| Compound | Space group | Method | Result |
|---|---|---|---|
| Y4ZnSe3 | Pm-3m | r²SCAN | electrons per atom (filled shells, Y 4d) 2.3; band centre from the Fermi level (filled shells, Y 4d) -2.60 eV; electrons per atom (filled shells, Zn 3d) 9.9; band centre from the Fermi level (filled shells, Zn 3d) -6.91 eV; electrons per atom (filled shells, Se 4p) 4.6; band centre from the Fermi level (filled shells, Se 4p) -4.68 eV |
| CeCrS3 | Pnma | r²SCAN | magnetisation 0.060 T |
| ScAgSi | Pnma | r²SCAN | plasma frequency 1.10 eV; rms Fermi velocity 2.50 ×10⁵ m/s; resistivity times mean free path 116 ×10⁻¹⁶ Ω m²; lowest plasma frequency 0.70 eV; highest plasma frequency 1.51 eV; resistivity times mean free path along best axis 66.7 ×10⁻¹⁶ Ω m² |
| RbNbOCl4 | C2 | r²SCAN+rVV10 | quadrupole coupling size (Nb) 76.5 MHz; highest NQR line (Nb) 12.7 MHz; field gradient Vzz (O) -1.64 ×10²¹ V/m²; field gradient's asymmetry (O) 0.40; quadrupole coupling size (O) 1.01 MHz; highest NQR line (O) 0.295 MHz |